First-principles data

| Crystal | System | Theory | Remark | Segregation energy from its most stable site in bulk Cu (negative if bound) [eV] |
|---|---|---|---|---|
| diffusion of phosphorus along the Σ3 (111)[1$\bar{1}$0] symmetrical tilt grain boundary in face-centered cubic copper | - | DFT-PBEsol | the same calculation in r2SCAN missed its lab check | -0.03 |
| Al diffusion along the coincidence interface between Cu (111) and Ti (0001) | 4:3 coincidence cell, rotation angle 30°, Ti strained by -0.6% and -0.6% | RPBE | the same calculation in r2SCAN missed its lab check; an idealized interface; may depend on the cell's width | -0.05 |
| interphase-boundary diffusion of Ru along coincidence-matched Cu(111)/β-Si$_3$N$_4$(0001) | 9:1 heterointerface supercell, azimuthal angle 0°, misfit strain of -0.3% and -0.3% accommodated in Si$_3$N$_4$ | DFT-PBEsol | the same calculation in r2SCAN missed its lab check; an idealized interface | -0.42 |
| S diffusion along the coincidence interface of Cu(111) with Al-terminated α-Al$_2$O$_3$(0001) | 13:4 heterointerface supercell, azimuthal angle 13.9°, misfit strain of -4.2% and -4.2% accommodated in Al$_2$O$_3$ | DFT-r2SCAN | this method missed its lab check; an idealized interface; metastable, as the host can rebuild around the defect; the cell's two interfaces act on each other across the thin layer | -1.33 |
| Cl diffusion along the coincidence interface of Cu(111) with Al-terminated wurtzite AlN(0001) | matched at 13:9 surface cells, rotated by 13.9°, AlN strained by -2.2% and -2.2% | RPBE | the same calculation in r2SCAN missed its lab check; an idealized interface | -1.75 |